Computed values

With r²SCAN, we obtain for the Ca-Ni-Cu compound CaNiCu2 (R3m) a lowest ω_opt(Γ) (< 0 if imaginary) of 91.69 1/cm.
With GGA-PBEsol, we obtain for SnGe5 (Imm2) (+4.5% biaxial strain in the (010) plane, other dimensions held) a lowest ω_opt(Γ) (< 0 if imaginary) of 63.08 1/cm.
Calculations on Ba3Mg2Cu2As4 (P-3m1) with r²SCAN yield a lowest ω_opt(Γ) (< 0 if imaginary) of 47.52 1/cm.
Calculations on ordered Ti0.5Zr0.5Se1.5Te0.5 (P3m1) with r2SCAN+rVV10 yield a lowest ω_opt(Γ) (< 0 if imaginary) of 26.50 1/cm.
With r²SCAN, we obtain for potassium silver oxide (KAgO) (P4/nmm) a lowest ω_opt(Γ) (< 0 if imaginary) of -110.2 1/cm.
Calculations on ordered BCl1.5I1.5 (P-6) (at 1.5 GPa) with LDA yield a lowest ω_opt(Γ) (< 0 if imaginary) of 44.93 1/cm.
With GGA-PBEsol, we obtain for potassium vanadium manganese fluoride (K2VMnF6) (Fm-3m) a lowest ω_opt(Γ) (< 0 if imaginary) of -49.77 1/cm.
Calculations on BaCdCu2P2 (P-3m1) (on the lattice of BaMgCu2P2) with GGA-PBEsol yield a lowest ω_opt(Γ) (< 0 if imaginary) of 90.05 1/cm.
Calculations on ordered In0.5Al1.5NAs (P3m1) (at 20 GPa) with HSE yield a lowest ω_opt(Γ) (< 0 if imaginary) of 18.84 1/cm.
With GGA-PBEsol, we obtain for magnesium lanthanum thallium nitride (MgLa2TlN) (P4/mmm) a lowest ω_opt(Γ) (< 0 if imaginary) of 53.50 1/cm.
Calculations on the Ca-Pd-Cu compound CaPdCu4 (F-43m) with r²SCAN yield a lowest ω_opt(Γ) (< 0 if imaginary) of 89.58 1/cm.
With GGA-PBEsol, we obtain for ordered Cs0.25Rb0.25K0.5CdAs (C2/m) (+1.2% uniaxial strain along [001]) a lowest ω_opt(Γ) (< 0 if imaginary) of 33.77 1/cm.
Calculations on Ca4CoCuAg2N2 (I4/mmm) (on the lattice of Sr4CoCuAg2N2) with GGA-PBEsol yield a lowest ω_opt(Γ) (< 0 if imaginary) of 13.76 1/cm.
With MACE-MPA-0 (machine-learned potential), we obtain for LiVI3 (P63/mmc) (remark: not the ground state) a lowest ω_opt(Γ) (< 0 if imaginary) of -214.6 1/cm.
Calculations on Na2SnGeBr6 (R3) with MACE-MPA-0+D3(BJ) (machine-learned potential) yield a lowest ω_opt(Γ) (< 0 if imaginary) of 30.37 1/cm.
Calculations on Sc2RuCu2 (I4/mmm) with PET-OMat-S (machine-learned potential) yield a lowest ω_opt(Γ) (< 0 if imaginary) of 119.8 1/cm.
With EAM (force field), we obtain for the Fe-Pd-Ni compound Fe2Pd3Ni (C2/m) a lowest ω_opt(Γ) (< 0 if imaginary) of 95.10 1/cm.
Calculations on sodium platinum sulfide (Na2PtS2) (Immm) with GGA-PBEsol yield a lowest ω_opt(Γ) (< 0 if imaginary) of 87.32 1/cm, an average high-frequency dielectric constant of 6.640 and an orientationally averaged refractive index in the long-wavelength limit of 2.577.
With rev-vdW-DF2, we obtain for δ-AuSn (P63/mmc) (+0.5% uniaxial strain along [0001]) a lowest ω_opt(Γ) (< 0 if imaginary) of 48.38 1/cm.
With HSE06+D3, we obtain for 2H-WSe2 (+3.6% shear strain between [11-20] and [1-100]) a lowest ω_opt(Γ) (< 0 if imaginary) of 20.27 1/cm.
Calculations on potassium silver oxide (KAgO2) (C2/c) (+1.5% biaxial strain in the (001) plane, other dimensions held) with GGA-PBEsol yield a lowest ω_opt(Γ) (< 0 if imaginary) of 90.67 1/cm, an average high-frequency dielectric constant of 3.772 and an orientationally averaged refractive index in the long-wavelength limit of 1.942.
Calculations on copper gallium tin telluride (CuGaSnTe4) (I-4) (on the lattice of CuAlSnTe4) with HSE yield a lowest ω_opt(Γ) (< 0 if imaginary) of 53.51 1/cm.
Calculations on niobium zirconium tantalum nitride (NbZrTa2N4) (Pmm2) with GGA-PBEsol yield a lowest ω_opt(Γ) (< 0 if imaginary) of 124.3 1/cm, a λ of 0.358 and an electronic MFP λ_e (T = 300 K) of 6.784 nm.
Calculations on cadmium aluminum sulfide (CdAl2S4) (P-42m) with HSE yield a lowest ω_opt(Γ) (< 0 if imaginary) of 85.97 1/cm.